Calculated properties

tetragonal K3FeIF5 [P4/m, tetragonal] by r2SCAN+U => calculated band gap 2.87 eV
Ag3VO4 [I-42m] by PBE => net magnetization 0.00 Bohr magnetons per atom
rhombohedral HgHf(BO3)2 [R-3, rhombohedral] by r²SCAN => net magnetization 0.00 Bohr magnetons per atom
orthorhombic calcium difluoride [Pnma, orthorhombic], spin polarisation off by r²SCAN => calculated band gap 8.72 eV [measured: CaF2 (fluorite, Fm-3m): band gap 12.0 eV]